Calculated properties

monoclinic CsRbO (space group No. 12), orbitals: Cs O Rb by r²SCAN+rVV10 → Cs s-orbital character of the CBM in the freestanding monolayer 23 %, proportion of cesium d states at the conduction-band edge of an isolated monolayer 5 %, O s-orbital character of the CBM in the freestanding monolayer 4 %, monolayer CBM O(p) fraction 0.0 %, Rb s-orbital character of the CBM in the freestanding monolayer 19 %